We ran DFT (r2SCAN) on MnFeCo3Ni3 [R-3m] (+1.6% biaxial strain in the (0001) plane, other dimensions held) and found that its theoretical band gap is 0.00 eV.
We ran DFT (r2SCAN) on tantalum silicide (Ta$_{3}$Si$_{5}$) [P4/mmm] (at p = 5 GPa) and found that its lattice constant a is 3.977 Å, its lattice constant c is 7.341 Å, its density is 9.772 g/cm³, its mean distance to the nearest neighbour is 2.695 Å, its shortest distance from Ta to its first shell of neighbours is 2.683 Å and its longest distance from Ta to its first shell of neighbours is 2.812 Å.